According to PET-MAD-S 1.6 (machine-learned potential), AlPtCaBa (space group No. 160) has an elastic constant C44 of 12.49 GPa and a Poisson's ratio (Hill average) of 0.301.
At the HSE06 level, a neutral Ti-site vacancy (V(Ti)) (site 2 of 3) in Ti5Se8 (space group No. 12) (cell size N_atoms = 26) shows a density of states within about 0.4 eV of the Fermi level of 0.258 states/eV per atom.
According to PBEsol, C on the Ge site (C(Ge)) (site 2 of 3) in Sn3Si4Ge7 (space group No. 146) (1 out of 14) has a substitution energy of 1.84 eV.
According to r2SCAN, In on the Zn site (In(Zn)) (6-fold site) in Zn5Sr (space group No. 191) (1 out of 30) has a lattice constant a of 5.504 Å, a lattice constant c of 4.234 Å, a mean distance from the doped site to its 6 nearest neighbours of 2.744 Å and a change in volume per atom of 1.738 %.
According to HSE06, the (100) CrSrBaO4 surface (space group No. 11) (11.1-Å-thick slab) has a largest spin moment on one atom of 1.599 μB.
According to evGW0@r²SCAN, ordered Mg0.5Zn0.5S (space group No. 33) has a computed widest gap near the Fermi level of 4.724 eV and a computed gap between filled and empty levels of 4.724 eV.
According to PBEsol, the (110) PtGe2 surface (space group No. 58) (16.9-Å-thick slab) has a work function of 4.38 eV.
At the SevenNet-0 (machine-learned potential) level, Zn on the Ni site (Zn(Ni)) (4-fold site) in Ni5AuTe8 (space group No. 119) (1 out of 10) shows a substitution energy of -0.39 eV.
At the optB88-vdW level, Pt on the Ta site (Pt(Ta)) (site 3 of 3) in TaSe2 (space group No. 187) (Pt doping level: 25%) shows a density of states within about 0.4 eV of the Fermi level of 0.701 states/eV per atom.
According to MACE-MPA-0 (machine-learned potential), a neutral Cl vacancy in Pd2OCl2 (space group I41/amd) (30-atom cell, from the pure elements) (remark: doubtful) has a defect formation energy of 2.40 eV.
At the mBEEF level, Au substituting for Zn in Mg2SnZnO4 (space group Pmm2) (1 in 4) shows a net spin moment of the cell of 1 μB and a largest spin moment on one atom of 0.249 μB.
According to HISS, a slab cut parallel to the (010) plane of Cs2HOCl (roughly 9 angstroms thick, using the ordered phase's crystallographic axes, outermost cesium atoms replaced by thallium) has a computed band gap of 4.98 eV.
At the vdW-DF3-opt1 level, the (10-11) In3Ti4 surface (space group No. 176) (7.8-Å-thick slab) shows a work function of 4.13 eV.
At the PBEsol level, the (001) VGe2O6 surface (space group No. 15) (5.2-Å-thick slab) shows an electron affinity of 5.70 eV.
According to TM, Pd7Ti (space group No. 225) has a density of states within about 0.4 eV of the Fermi level of 1.038 states/eV per atom.
According to r2SCAN, a neutral Al vacancy (13-fold site) in Rh3Al4 (space group R-3m) (28-atom cell) has a mean outward shift of the defect site's first shell of neighbours of -0.019 Å and a largest shift of a host atom of 0.033 Å.